IrO2 (P42/mnm), Ta on Ir's site, rich limits set by the pure elements or spontaneous vacancies, ignoring other compounds | RPBE on r²SCAN geometries (remark: not checked against measurements) | dissolution energy of Ta from bulk Ta (Ir-rich) -5.94 eV | dissolution energy of Ta from bulk Ta (O-rich) -7.76 eV
additional antimony atom in the amorphous Ru$_{50}$Ti$_{50}$ matrix, relaxed from the largest voids, site-averaged | PBEsol on r²SCAN geometries (remark: not checked against measurements; a learned potential made the glass) | heat of solution relative to bulk Sb 0.09 eV | solution energy at the saddle point of the lowest-barrier hop, relative to bulk Sb 1.02 eV
Al1 Rh1 (Pm$\bar{3}$m, #221), P in an interstitial position (P$_{i}$), P incorporated from PH$_{3}$ with loss of H$_{2}$, at its preferred site coordinated to 2 Al and 4 Rh | PBEsol on rescaled r²SCAN geometries (remark: not checked against measurements; the small cell strains the interstitial, raising its energy) | dissolution energy neglecting zero-point vibrations 5.39 eV | dissolution energy with r2SCAN zero-point correction 5.24 eV
Al2 Pt1 (Fm$\bar{3}$m, #225), Cd substitutional on Al (Cd$_{Al}$) | r2SCAN (remark: not checked against measurements) | Cd impurity formation energy, referenced to bulk Cd and bulk Al 1.34 eV
amorphous-phase Ta$_{2}$O$_{5}$, one Ne atom, lowest-energy interstitial site of one cell, centre 2.6 Å from the nearest pristine host atom, shortest contact with the host Ne···O 2.66 Å | PBE0-D3(BJ) on r²SCAN+rVV10 geometries (remark: not checked against measurements; a learned potential made the glass) | binding energy of the dissolved species in the host (free gas as zero, negative if bound) 0.02 eV
Al3 Nb1 (I4/mmm, #139), Mg substitutional on Nb (Mg$_{Nb}$), chemical potentials bounded by the elemental phases or spontaneous vacancy formation, competing compounds not considered | optB86b-vdW on r²SCAN geometries (remark: not checked against measurements) | dissolution energy of Mg from bulk Mg (Nb-rich) 2.56 eV | dissolution energy of Mg from bulk Mg (Al-rich) 0.88 eV
Al3 Ru2 (I4/mmm, #139), Sb substitutional on Ru (Sb$_{Ru}$) | r2SCAN (remark: not checked against measurements) | Sb impurity formation energy, referenced to bulk Sb and bulk Ru 3.35 eV
WSi2 (I4/mmm), Be on W's site, rich limits set by the pure elements or spontaneous vacancies, ignoring other compounds | RPBE on r²SCAN geometries (remark: not checked against measurements; may not be converged with the cell's size) | dissolution energy of Be from bulk Be (W-rich) 3.34 eV | dissolution energy of Be from bulk Be (Si-rich) 2.43 eV
N1 Ta1 (P$\bar{6}$m2, #187), Br in an interstitial position (Br$_{i}$), lowest-energy site, kick-out configuration with Br on the N site, Br coordinated by 6 N and 6 Ta, host N displaced from lattice sites, Br from HBr releasing H$_{2}$ | r2SCAN (remark: not checked against measurements; the small cell strains the interstitial, raising its energy) | dissolution energy neglecting zero-point vibrations 12.33 eV | ZPE-corrected solution energy 12.36 eV
Ir1 Si1 (Pnma, #62), W substitutional on Ir (W$_{Ir}$) | r2SCAN (remark: not checked against measurements) | W impurity formation energy, referenced to bulk W and bulk Ir 1.85 eV
N1 V2 (P$\bar{3}$1m, #162), Na in an interstitial position (Na$_{i}$) | r2SCAN (remark: not checked against measurements) | dissolution energy of Na, referenced to bulk Na 7.21 eV
W2C (P-31m), Cd on W's site, rich limits set by the pure elements or spontaneous vacancies, ignoring other compounds | optB86b-vdW on r²SCAN geometries (remark: not checked against measurements) | dissolution energy of Cd from bulk Cd (W-rich) 2.62 eV | dissolution energy of Cd from bulk Cd (C-rich) 2.54 eV
C1 Ti1 (Fm$\bar{3}$m, #225), Os substitutional on Ti (Os$_{Ti}$), chemical potentials bounded by the elemental phases or spontaneous vacancy formation, competing compounds not considered | r2SCAN (remark: not checked against measurements) | dissolution energy of Os from bulk Os (Ti-rich) 2.04 eV | dissolution energy of Os from bulk Os (C-rich) 1.24 eV
RuAl (Pm-3m), Bi on Ru's site, rich limits set by the pure elements or spontaneous vacancies, ignoring other compounds | r2SCAN (remark: not checked against measurements; may not be converged with the cell's size) | dissolution energy of Bi from bulk Bi (Ru-rich) 2.66 eV | dissolution energy of Bi from bulk Bi (Al-rich) 1.24 eV
additional rhenium atom in the amorphous Ta$_{75}$Si$_{25}$ matrix, relaxed from the largest voids, site-averaged | RPBE on r²SCAN geometries (remark: not checked against measurements; a learned potential made the glass) | heat of solution relative to bulk Re 1.02 eV
Nb1 Si2 (P6$_{2}$22, #180), vanadium substitutional on Nb, chemical potentials bounded by the elemental phases or spontaneous vacancy formation, competing compounds not considered | PBEsol on r²SCAN geometries (remark: not checked against measurements) | dissolution energy of V from bulk V (Nb-rich) 0.47 eV | dissolution energy of V from bulk V (Si-rich) -1.51 eV